{"formula": "Sr2Zn4AlGaGe2", "sg": "Amm2", "xc": "r2SCAN", "heat of formation [eV/atom]": -0.4}
{"formula": "TiCu4ZnAl2", "sg": "P4/mmm", "xc": "HSE06", "heat of formation [eV/atom]": -0.2}
{"formula": "Cu2ZnHfS4", "sg": "I-42m", "case": "biaxially strained by +1.6% in the (001) plane, cell otherwise fixed", "xc": "r2SCAN", "strain energy Es [meV/atom]": 5.429, "avg. in-plane stress (+ = tension) [GPa]": 2.662}
{"formula": "Ti2SnS6", "sg": "P-3m1", "xc": "rVV10", "C33 [GPa]": 41.37, "C44 [GPa]": 9.90, "ν (Hill average)": 0.252}
{"formula": "Pt2CuAl5", "sg": "Pm", "xc": "optB88-vdW", "DOS near EF (about ±0.2 eV) [states/eV per atom]": 0.282}
{"formula": "RbLiCdSeS", "sg": "C2221", "xc": "r2SCAN+D4", "mean high-frequency relative permittivity": 4.332, "static refractive index n(0) averaged over directions": 2.081}
{"formula": "Cd2HgO3", "sg": "R-3m", "xc": "PBEsol", "V/N [Å³/atom]": 15}
{"formula": "ZrCuGe", "sg": "P6_3/mmc", "xc": "SOGGA", "heat of formation [eV/atom]": -0.6}
{"formula": "Ba6HfO8", "sg": "Fm-3m", "xc": "PBEsol", "lowest optical-branch frequency at the BZ center (negative for an imaginary mode) [cm⁻¹]": 20.97, "mean high-frequency relative permittivity": 3.986, "static refractive index n(0) averaged over directions": 1.996, "refractive index difference ne − no": 0.000}
{"formula": "CaB2O4", "sg": "Cccm", "xc": "r2SCAN+rVV10", "directionally averaged hole effective mass (harmonic mean) [m_0]": 1.352}
{"formula": "ZrAgGa2", "sg": "P4/mmm", "case": "biaxial ε∥ = +3%, (001) plane", "xc": "LDA", "DOS near EF (about ±0.2 eV) [states/eV per atom]": 0.359, "average Fermi velocity [10⁵ m/s]": 6.489, "avg. in-plane stress (+ = tension) [GPa]": 4.838}
{"formula": "AuGeAs2", "sg": "C2/m", "case": "biaxial ε∥ = -0.75%, (010) plane", "xc": "PBEsol", "calculated band gap [eV]": 0.0}